Computed values

At the DFT (r2SCAN) level, Co$_{2}$Zr$_{2}$TaN$_{5}$ (space group P-1, triclinic) shows an E$_{form}$ of -1.05 eV atom⁻¹. At the r2SCAN+rVV10 level, Mg$_{2}$Cr$_{2}$S$_{5}$ (space group Pmm2, orthorhombic) shows a computed minimum direct energy gap of 0.65 eV. According to r2SCAN+rVV10, the (111) surface of BiSbCl8 (space group P-1) has a γ$_{surf}$ of 0.13 J/m^2. At the r2SCAN+rVV10 level, LaThN (space group P-3m1, trigonal) shows a ρ of 8.73 g/cm3 and a cohesive energy per atom of 6.11 eV atom⁻¹. According to r2SCAN+U, ErMg$_{2}$ScO$_{5}$ (space group P-1, triclinic) (non-spin-polarized) has an average volume per atom of 10.8 Å3/atom. At the DFT (r2SCAN) level, Ba4CoO4S (space group P3m1) shows an E$_{form}$ of -2.33 eV atom⁻¹. At the DFT (r2SCAN) level, AlVO4 (space group P-1) shows an average volume per atom of 9.2 Å3/atom. At the DFT (r2SCAN) level, Mg$_{3}$BeO$_{4}$ (space group Pca2$_{1}$, orthorhombic) shows a magnetization M of 0.00 μB per atom. According to r2SCAN+U, Mn$_{3}$SiO$_{8}$ (space group Immm, orthorhombic) has an E$_{form}$ of -2.11 eV atom⁻¹. According to r2SCAN+rVV10, In$_{5}$SnBi$_{3}$ (space group P-43m, cubic) has an E$_{form}$ of 0.03 eV atom⁻¹. According to r2SCAN+rVV10, LiCaAs (space group Pnma, orthorhombic) has a computed bandgap energy of 1.48 eV. At the DFT (r2SCAN) level, hexagonal FeInO$_{3}$ shows a magnetisation with non-collinear order allowed of 0.00 T and a net magnetic moment per magnetic atom with unconstrained spin directions of 0.00 μB. According to DFT (r2SCAN), a (01-15)-oriented surface of ScZrO$_{3}$ (space group R32, rhombohedral) has an electron work function of 3.20 eV. According to r2SCAN+rVV10, Ni$_{2}$MoSe$_{5}$ (space group P-6m2, hexagonal) has an average volume per atom of 19.0 Å3/atom. According to DFT (r2SCAN), Be$_{2}$Sb$_{2}$O$_{7}$ (space group P-1, triclinic) has a ρ of 5.50 g/cm3 and a cohesive energy per atom of 4.97 eV atom⁻¹. At the r2SCAN+rVV10 level, CuHfTaTe5 (space group Cmc21) shows a magnetization M of 0.00 μB per atom. At the G0W0 from HSE06 level, Cd3Pt(OH)6F2 (space group C2/m) shows a smallest direct quasiparticle gap from G0W0 on top of HSE06 of 4.97 eV and an E$_{g}$^dir − E$_{g}$ (HSE06+G0W0) of 0.00 eV. According to DFT (r2SCAN), InMo$_{3}$N$_{5}$ (space group C2/m, monoclinic) has an average volume per atom of 15.2 Å3/atom. According to r2SCAN+rVV10, Nb$_{4}$Al$_{8}$C$_{17}$ (space group P-3, trigonal) (non-spin-polarized) has an average volume per atom of 11.4 Å3/atom. According to DFT (r2SCAN), RbRa$_{4}$B$_{3}$N$_{6}$ (space group Im-3m, cubic) has an E$_{form}$ of -1.01 eV atom⁻¹. According to r2SCAN+U, Cs2NiFeO4 (space group R-3) has a B$_{0}$ of 65 GPa. According to r2SCAN+rVV10, NbCo$_{2}$ (space group I4/mmm, tetragonal) has a ρ of 8.75 g/cm3, a cohesive energy per atom of 5.62 eV atom⁻¹ and a total DOS at the Fermi energy of 0.568 per eV per atom. At the r2SCAN+rVV10 level, CuWF$_{8}$ (space group P-1, triclinic) shows a ρ of 5.12 g/cm3, an energy above the convex hull of competing phases of 14 meV per atom and a cohesive energy per atom of 4.54 eV atom⁻¹. According to r2SCAN+rVV10, RuV$_{2}$O$_{7}$ (space group Imma, orthorhombic) has a maximum atomic magnetic moment μ$_{max}$ of 0.67 μB, a spontaneous magnetization of 0.00 T and a FM stabilisation energy against the most favourable competing order of -94 meV per magnetic atom. At the DFT (r2SCAN) level, YVNi (space group P4/nmm, tetragonal) shows a modulus of rigidity of 32 GPa and a Young modulus of 85 GPa. According to hybrid DFT (HSE06), Ga$_{2}$TeSe$_{2}$ (space group I4$_{1}$md, tetragonal) has a computed minimum direct energy gap of 2.66 eV and a computed band gap in the presence of spin-orbit coupling of 2.33 eV. According to DFT (r2SCAN), Lu$_{2}$ZnO$_{4}$ (space group Cmc2$_{1}$, orthorhombic) has a ρ of 9.57 g/cm3, an energy above the convex hull of competing phases of 134 meV per atom and a cohesive energy per atom of 6.16 eV atom⁻¹. At the r2SCAN+U+rVV10 level, TiSbO$_{2}$ (space group C222$_{1}$, orthorhombic) shows an average volume per atom of 15.8 Å3/atom. According to DFT (r2SCAN), the (100) surface of YCr2ZrO6 (space group P21) has an IP of 3.51 eV. According to DFT (r2SCAN), a (011)-oriented surface of Cs$_{4}$Fe$_{2}$Mo$_{2}$O$_{11}$ (space group P2$_{1}$/m, monoclinic) (remark: perhaps lowered by a distortion) has a γ$_{surf}$ of 0.27 J/m^2. At the r2SCAN+rVV10 fit to orders, Monte Carlo level, CrSI (space group Pmmn, orthorhombic) shows a Curie point from a fit to magnetic orderings of 193 K. According to r2SCAN+U, TiV$_{2}$O$_{4}$ (space group P6$_{3}$mc, hexagonal) has a modulus of rigidity of 61 GPa and a Young modulus of 162 GPa.